Relaxed structures from a DFT study of interstitial H in amorphous In-Ga-Mg oxide (In:Ga:Mg = 1:1:1)

They can include metastable forms and reference structures, such as a clean host or a free molecule. Learned potentials proposed many of the starting structures, and made any amorphous part.

A periodic cell (Ga22HIn22Mg22O88, charge -1), relaxed in r2SCAN:
155
Lattice="12.4219 0 0 0 12.4219 0 0 0 12.4219" pbc="T T T"
In 1.618 1.195 0.035
O 8.832 7.304 0.094
Mg 9.714 9.175 0.051
O 9.484 2.464 0.217
Mg 10.506 0.192 0.412
O 3.526 6.946 0.531
O 11.056 10.664 0.497
O 0.951 6.034 0.689
Mg 7.218 8.1 0.825
O 7.97 9.962 0.772
Ga 8.273 3.644 0.91
O 1.417 11.657 1.131
O 11.105 8.066 1.162
O 5.34 8.61 1.282
In 5.13 0.953 1.38
Mg 1.935 7.804 1.489
O 6.048 11.579 1.46
Mg 5.225 3.939 1.664
O 6.852 2.787 1.808
O 5.946 5.726 1.792
Mg 9.787 6.723 1.82
O 11.966 3.451 1.942
Ga 4.689 7.042 1.986
O 1.757 1.724 2.106
O 8.909 4.854 2.172
Mg 0.549 5.132 2.311
Mg 4.806 10.18 2.365
O 10.892 0.077 2.457
In 11.037 10.284 2.547
Ga 7.48 10.918 2.498
O 2.493 4.666 2.638
O 2.835 9.478 2.617
O 4.434 2.446 2.698
O 8.237 7.599 2.742
Ga 2.238 11.246 2.685
O 11.264 5.964 3.028
O 3.943 12.02 2.971
In 0.074 1.168 3.11
Ga 2.666 2.924 3.099
In 10.504 3.922 3.328
O 1.388 7.06 3.323
O 9.118 10.617 3.31
In 7.322 5.827 3.355
O 7.438 0.285 3.524
O 6.339 9.875 3.541
Ga 7.283 2.286 3.565
Mg 9.419 0.212 3.711
O 9.134 2.289 3.723
O 4.081 7.053 3.67
Ga 12.072 7.346 3.91
O 11.736 9.12 4.039
O 1.122 11.852 3.995
Ga 2.638 5.722 4.26
Mg 2.742 8.469 4.36
O 7.009 4.07 4.459
In 7.807 8.782 4.491
In 4.08 0.927 4.584
O 11.717 2.374 4.596
O 2.519 2.311 4.85
O 6.005 1.795 4.98
O 4.121 4.637 5.083
O 6.789 6.907 5.099
O 9.986 4.513 5.302
O 1.393 4.651 5.428
O 9.418 0.321 5.709
Ga 5.604 3.556 5.69
O 2.729 6.997 5.693
O 11.866 7.07 5.75
In 7.28 0.138 5.78
In 9.815 2.443 5.804
O 3.006 9.804 5.84
O 9.156 9.075 5.918
In 4.903 6.548 5.957
In 1.551 11.402 6.078
Mg 0.468 2.433 6.175
Mg 11.059 8.962 6.164
O 6.721 10.659 6.195
Mg 7.894 4.912 6.253
Mg 4.783 10.64 6.303
H 0.674 0.539 6.375
Ga 2.825 3.734 6.404
O 3.867 12.41 6.368
Ga 10.767 5.722 6.481
O 12.063 10.579 6.633
O 8.072 2.977 6.837
O 4.473 2.853 7.031
O 6.027 4.91 7
O 9.089 6.182 6.988
In 1.2 6.295 6.966
In 10.85 12.117 7.196
O 11.181 1.986 7.298
Mg 8.133 9.873 7.337
O 1.794 2.525 7.627
O 4.513 7.611 7.693
O 6.84 0.58 7.817
O 2.789 5.025 7.815
O 11.945 5.296 7.831
Mg 3.557 1.326 7.971
In 3.046 9.256 8.042
O 10.64 8.242 8.077
O 2.098 11.203 8.187
O 9.308 11.191 8.219
O 4.96 10.211 8.263
Ga 7.657 2.165 8.409
Ga 9.068 7.287 8.408
O 1.696 7.743 8.42
Ga 5.092 4.098 8.541
O 7.612 8.354 8.482
Ga 5.86 11.734 8.814
Mg 3.38 6.439 9.056
O 11.7 0.227 9.156
Ga 11.005 2.001 9.151
In 5.806 7.922 9.3
O 6.406 3.028 9.445
In 1.696 3.741 9.445
Ga 0.763 11.587 9.351
O 4.53 0.381 9.533
O 9.159 1.923 9.499
O 3.699 3.052 9.524
O 5.154 5.66 9.601
Mg 11.334 5.454 9.726
O 9.41 6.024 9.71
Ga 11.24 8.815 9.663
O 7.138 10.984 9.939
O 11.835 3.435 9.964
O 0.228 9.929 10.024
Ga 9.055 11.112 10.006
O 3.602 8.207 10.243
O 2.002 5.702 10.349
Mg 1.525 7.781 10.412
O 11.945 7.273 10.503
O 9.799 9.509 10.565
In 4.959 2.178 10.884
O 1.686 11.98 10.915
Mg 3.633 11.778 10.965
Mg 8.359 1.573 11.283
Mg 5.896 5.464 11.42
O 6.108 7.549 11.392
Ga 9.062 5.855 11.474
O 9.027 12.18 11.515
O 1.517 3.259 11.733
O 4.743 10.37 11.68
O 6.483 1.104 11.899
O 7.686 4.671 11.893
Ga 4.525 8.506 11.887
O 10.836 5.321 12.003
In 6.759 11.238 11.953
In 0.556 10.462 12.112
O 3.735 0.959 12.242
O 11.982 1.242 12.194
In 11.614 3.29 12.25
O 4.609 4.08 12.235
In 2.636 5.021 12.218
O 1.198 8.528 12.271
Ga 12.021 7.027 12.358

A periodic cell (Ga22HIn22Mg22O88, charge -1), relaxed in HSE06:
155
Lattice="12.4219 0 0 0 12.4219 0 0 0 12.4219" pbc="T T T"
In 1.601 1.198 0.042
O 8.822 7.307 0.1
Mg 9.712 9.175 0.057
O 9.474 2.491 0.203
Mg 10.531 0.172 0.412
O 3.529 6.934 0.523
O 11.075 10.651 0.517
O 0.956 6.035 0.677
Mg 7.223 8.11 0.841
O 7.958 9.974 0.771
Ga 8.275 3.666 0.91
O 11.101 8.047 1.136
O 1.429 11.654 1.131
O 5.34 8.597 1.274
In 5.087 0.94 1.376
Mg 1.938 7.787 1.479
O 6.046 11.596 1.469
Mg 5.243 3.928 1.64
O 6.87 2.804 1.819
O 5.939 5.714 1.815
Mg 9.781 6.731 1.829
O 11.935 3.501 1.914
Ga 4.684 7.031 1.975
O 1.712 1.737 2.111
O 8.909 4.862 2.185
Mg 0.534 5.146 2.297
Mg 4.817 10.17 2.357
O 10.909 0.073 2.471
Ga 7.478 10.934 2.504
O 2.857 9.485 2.619
In 11.018 10.294 2.557
O 4.417 2.454 2.652
O 2.461 4.668 2.653
Ga 2.254 11.24 2.679
O 8.229 7.593 2.754
O 11.26 5.976 3.039
O 3.943 12.04 2.975
Ga 2.657 2.926 3.083
In 0.099 1.109 3.171
In 10.508 3.926 3.324
O 1.382 7.08 3.323
O 9.115 10.641 3.299
In 7.315 5.825 3.362
O 7.447 0.3 3.539
O 6.346 9.88 3.53
Ga 7.297 2.293 3.566
O 4.058 7.049 3.648
Mg 9.423 0.221 3.715
O 9.149 2.296 3.732
Ga 12.074 7.351 3.916
O 11.695 9.114 4.026
O 1.143 11.82 4.001
Ga 2.634 5.733 4.256
Mg 2.761 8.472 4.356
O 7.032 4.077 4.477
In 7.783 8.773 4.489
In 4.075 0.932 4.594
O 11.743 2.354 4.599
O 2.54 2.324 4.835
O 5.995 1.811 4.965
O 4.13 4.655 5.086
O 6.743 6.931 5.069
O 10.035 4.489 5.309
O 1.41 4.67 5.438
O 9.409 0.324 5.715
Ga 5.6 3.57 5.675
O 2.74 7.006 5.692
In 7.278 0.149 5.779
In 9.839 2.432 5.801
O 11.871 7.082 5.754
O 3.01 9.81 5.843
O 9.121 9.072 5.915
In 4.899 6.544 5.964
In 1.534 11.367 6.093
Mg 0.473 2.41 6.194
Mg 11.027 8.969 6.154
O 6.709 10.68 6.183
Mg 7.915 4.868 6.275
Mg 4.773 10.668 6.31
O 3.879 0.01 6.374
H 0.748 0.54 6.368
Ga 2.826 3.752 6.404
Ga 10.785 5.723 6.474
O 12.022 10.6 6.591
O 8.113 2.959 6.853
O 4.473 2.873 7.023
O 6.042 4.904 6.997
O 9.098 6.172 6.968
In 1.213 6.306 6.971
In 10.816 12.102 7.214
O 11.186 1.956 7.297
Mg 8.102 9.873 7.334
O 1.802 2.542 7.631
O 4.534 7.606 7.699
O 6.838 0.583 7.813
O 2.792 5.034 7.816
O 11.954 5.318 7.83
Mg 3.569 1.348 7.96
O 10.63 8.26 8.079
In 3.077 9.246 8.051
O 4.949 10.243 8.248
O 2.064 11.148 8.187
O 9.284 11.179 8.232
Ga 7.671 2.153 8.417
Ga 9.072 7.287 8.381
O 1.721 7.743 8.422
Ga 5.108 4.088 8.534
O 7.605 8.339 8.478
Ga 5.851 11.747 8.814
O 11.706 0.218 9.141
Mg 3.381 6.437 9.057
Ga 11.011 1.99 9.152
In 5.832 7.826 9.301
O 6.41 3.015 9.438
Ga 0.758 11.571 9.365
O 4.517 0.388 9.535
O 9.165 1.907 9.508
O 3.714 3.061 9.521
In 1.71 3.74 9.45
O 5.171 5.652 9.596
Mg 11.328 5.45 9.72
O 9.408 6.043 9.702
Ga 11.228 8.807 9.675
O 11.84 3.427 9.954
O 0.195 9.936 10.05
O 7.124 11.02 9.961
Ga 9.037 11.101 10.022
O 3.616 8.2 10.24
O 2.016 5.69 10.348
Mg 1.535 7.769 10.415
O 11.955 7.269 10.497
O 9.786 9.502 10.573
In 4.958 2.17 10.877
O 1.68 11.971 10.923
Mg 3.625 11.784 10.97
Mg 8.364 1.556 11.298
Mg 5.89 5.459 11.429
O 6.105 7.536 11.389
Ga 9.059 5.871 11.466
O 9.043 12.175 11.526
O 1.525 3.255 11.724
O 4.729 10.376 11.7
O 6.468 1.104 11.903
O 7.684 4.695 11.899
Ga 4.531 8.506 11.877
O 10.833 5.32 11.971
In 6.737 11.238 11.965
In 0.569 10.448 12.126
O 3.718 0.97 12.235
O 11.976 1.252 12.185
In 11.594 3.289 12.247
O 4.602 4.085 12.227
In 2.632 5.015 12.213
Ga 12.012 7.006 12.346
O 1.217 8.53 12.267
